CN|Ge3|H at +1% strain with 6×10¹² electrons per cm² | VASP (PBE, rigid bands) | Stark-induced change in the band gap: 8 meV | VG: -3.03 V | capacitance-equivalent thickness (CET): 2.24 nm
F|Si1Ge2Si1|NC at −2% strain with 10.5×10¹² electrons per cm² | VASP (PBE, rigid bands) | Stark-induced change in the band gap: -33 meV | capacitance-equivalent thickness (CET): 1.92 nm
Br|Si1Ge2Si1|Br at +2% strain with 15×10¹² electrons per cm² | VASP (PBE, rigid bands) | Stark-induced change in the band gap: -38 meV | VG: 1.17 V | capacitance-equivalent thickness (CET): 1.62 nm
CN|Si1Ge1|F at −3% strain with 20×10¹² holes per cm² | Our DFT code (LDA, charged gate) | Stark-induced change in the band gap: -62 meV